First-principles data

With HSE06+SOC, we obtain for electrons as charge carriers in InAlSeS2 (#36) a thermopower at room temperature for a doping level of 1e+18 cm⁻³ of -330 μV K⁻¹, a thermopower at room temperature for a doping level of 1e+19 cm⁻³ of -150 μV K⁻¹, a thermopower at room temperature for a doping level of 1e+20 cm⁻³ of -45 μV K⁻¹ and a thermopower at room temperature for a doping level of 1e+21 cm⁻³ of -41 μV K⁻¹.